Calculated properties

trigonal AgAuIn2Ni in P3m1, neutral Ag-on-In antisite defect (next to 3 Ag, 3 Au, 3 In and 2 Ni), vs. pure elements, 30 atoms/cell by r²SCAN (remark: doubtful) -> formation enthalpy 0.57 eV
monoclinic Rb2S4Sn2Sr in C2/m by LAK -> calculated bandgap 1.18 eV
Ir2P2Y, (100) film, film thickness ~8 Å, plane indexed on the ordered lattice, Pt replacing the outermost Ir atoms by HSE06 -> work function Φ 4.42 eV
orthorhombic ordered KTa0.5Nb0.5O3 in Imm2 by TM -> calculated maximum bandgap in the neighbourhood of the Fermi energy 2.163 eV, calculated energy gap between occupied and unoccupied states 2.163 eV [lab value: KTa0.5Nb0.5O3 (alloy): band gap = 3.6 eV]
monoclinic GeLa6S2Te3 in C2/m, (010)-oriented surface, 6.4-Å-thick slab by LDA -> density of electronic states g(E) within roughly 0.2 eV on either side of the Fermi level 0.506 states/eV per atom
orthorhombic MgGeN2 in Pna21, Pd substituting for Ge, 1 in 8 by rSCAN -> net magnetic moment of the simulation cell (spin only) 2 Bohr magnetons, maximum local spin moment 0.800 Bohr magnetons
trigonal Al6Cu3Ru in P3m1, neutral Cu vacancy defect (site 3 of 3), 30-atom supercell by SCAN -> density of electronic states g(E) within roughly 0.4 eV on either side of the Fermi level 0.243 states/eV per atom
monoclinic BaCF in C2/m, (010)-oriented surface, 6.5-Å-thick slab by PBEsol+D3 (remark: doubtful: it includes the strain energy of another functional's geometry) -> γ_surf 0.69 J/m2